crystal; symmetry; case; functional; remark; initial-state Te 3d BE shift vs. pristine bulk (one atom, 0.0 Å from defect center) [eV]; initial-state Te 3d core-level binding energy shift relative to the pristine crystal, averaged over 3 atoms at 3.0 Å from the defect center (lower value of 2 inequivalent site types at that distance) [eV]; Te 3d BE(defective) − BE(pristine), initial state only, single atom, higher-valued of 2 kinds of site at 3.0 Å from the defect centre [eV]; initial-state Cd 3d core-level binding-energy shift relative to the perfect crystal, averaged over 10 atoms 4.7 Å from the defect center [eV]; initial-state Cd 3d BE shift vs. pristine bulk (one atom, 4.8 Å from defect center) [eV]
zinc-blende CdTe; F-43m; Te on Cd's site, charge +2; r2SCAN; such values missed their lab check, which had only other elements; 3.12; 1.18; 1.24; 0.57; 0.57